Calculated properties

We ran GGA-PBEsol on the band of the antisymmetric deformation of SiH3 bonded to Ge (2 modes per cell) at the reacting site after the step SiH3CH3(g) → SiH3* + CH3* (at the two atoms of one dimer (bare Ge and bare Ge)) on Si(001)-2×1 with all other surface sites capped by H (simulation cell of 2.4 nm²) (remark: not checked against measurements; the product may have lower forms) and found that its per-cell infrared absorption intensity for light polarized normal to the surface is 0.9 km/mol.
When a surface Ti atom (bonded to 5 N, and to O of the adsorbate; level with the adsorbate-free surface's top heavy atom; one of 2 alike) beside reacted EtCOOH (split into C3H5O2 (on Ti) and H (on Ti)) on bare (100) face of TiN (adsorbed at a surface density of 0.86 × 10¹⁴ per cm²) is calculated with r²SCAN ΔSCF on r²SCAN+rVV10 geometries (remark: its lab check passed, but had no case like this; its calibration, in a metal, may not carry over; other products may be lower), the EB(Ti 2p3/2) (EF = 0, calibrated to one experimental line) is 455.13 eV.
When the gas-phase ligand-exchange reaction PtCl₂(CO)₂ + Al(CH₃)₃ → Pt(CH₃)Cl(CO)₂ + Al(CH₃)₂Cl is calculated with ωB97X-D3(BJ), the reaction entropy ΔSr (298 K, 1 bar) is 11.9 J/(mol K) and the ΔZPE of reaction is 5.1 kJ mol⁻¹.
When the second transition state in the aqueous oxidation of the Ge-Si bond of Ge(OSiH3)(SiH3)2-SiH3 (a cluster model of SiGe under its native oxide) by HO2⁻ (3 further explicit waters, etchant at 1 mol/L, multistep oxidation; at this point: Si-O forms and Ge-O breaks) is calculated with ωB97M-V/SMD//B3LYP-D4, the WBI(Ge–Si_leaving) is 0.93, the q_IAO(central Ge) is 0.29 e and the leaving Si atom charge (IAO) is 0.52 e.
When the Cl_O defect in a-In-Zn-O (In/Zn = 5/1) (at an O site with original In–O bond lengths of 2.10, 2.11 and 2.15 Å) is calculated with HSE (remark: a learned potential made the glass; not checked against measurements; one site in one model; may include the glass's own relaxation; includes a lasting rearrangement of the glass), the charge-state transition level (1-/1+) under the CBM is -1.63 eV.
We ran r²SCAN on HSE06 geometries on the v_O–v_Hf pair in monoclinic HfO₂ in P2₁/c (charge -3, spin 1/2, on the O site with 3 Hf at a mean 2.08 Å, about C1 symmetry, nucleus: O with 3 Hf at 2.05 to 2.11 Å, 2.11 Å from the atom with the most spin) and found that its e²qQ/h for ¹⁷O is -1.05 MHz and its site spin magnetisation (Voronoi-cell integration) is 0.061 electrons.
When H interstitial in amorphous In-Ga-Zn-O (In:Ga:Zn = 1:1:2) (Fermi level at the conduction band edge, relative to ½H₂) is calculated with DD-PBE0 (remark: a learned potential made the glass; not checked against measurements), the standard deviation of the formation energy over sites, charge state +1 is 0.23 eV and the standard deviation of the formation energy over sites in charge state -1 (only hydride configurations counted for charge -1) is 0.29 eV.
When an O atom (bonded to 2 In and 2 Ga; to 1 In and 2 Ga without the defect; 2.87 Å from the defect) at an O vacancy (charge +2; the missing O was bonded to 2 In and 1 Ga; nearest metals In at 2.3 Å, Ga at 2.4 Å, In at 2.4 Å, In at 2.7 Å and Ga at 3.5 Å) in amorphous In-Ga-Zn oxide (In:Ga:Zn = 2:1:1) is calculated with r²SCAN (remark: such values missed their lab check; a learned potential made the glass; includes a lasting rearrangement of the glass), the ¹⁷O C_Q is -2.35 MHz and the electric-field-gradient (EFG) asymmetry η is 0.32.
When Ba3Cd2As4 in C2/m (r2SCAN structure, axes b < c < a) is calculated with LAK + Boltzmann transport with a constant mean free path (remark: the same calculation in r2SCAN missed its lab check; without dispersion, so weakly bound layers or chains may lie too far apart; its Fermi surface is small, so slight doping could change this greatly; it has a gap, or nearly one, in some functional, so may be no metal; a component's sign depends on the scattering that is assumed; so anisotropic that a polycrystal's value can lie far from the mean), the directionally averaged low-field Hall coefficient R0 at T = 295 K is 447 ×10⁻¹⁰ m³/C.
When gaseous ZnEt(iPr)⁺ (doublet, cation of: ethyl(isopropyl)zinc) is calculated with ωB97X-D3(BJ), the shortest center-to-ligand Zn-C distance is 1.982 Å, the maximum centre-to-ligand Zn–C distance is 2.151 Å and the C–Zn–C angle is 179 degrees.
We ran one-shot HSE06 on r²SCAN+rVV10 orbitals and geometries on an unsupported 6-cation-layer ZrO₂ (001) slab cleaved from the tetragonal P42/nmc phase (Miller indices referred to a 3.6 × 3.6 × 5.2 Å cell, under -1.5% biaxial strain, clean surfaces) (remark: not checked against measurements) and found that its surface energy σ (mean of both faces, relative to the equally strained crystal) is 1.25 J m-2, its total energy referenced to the zero-strain bulk monoclinic phase (space group P21/c) is 442.2 meV per cation and its ΔE_bulk of the parent crystal at the same strain vs. the strain-free m-phase (P21/c) is 117.3 meV per cation.
When MoOI₃(ads) on O-precovered Mo(110) with an O areal density of 8.0 × 10^14 cm⁻² (A = 1.12 nm²) is calculated with RPBE//rev-vdW-DF2 (remark: the same calculation in rev-vdW-DF2 missed its lab check on clean surfaces; the layer rearranges into a higher form than its reference, and a lower one may exist), the adsorption energy E_ads (negative = bound) is -1.94 eV.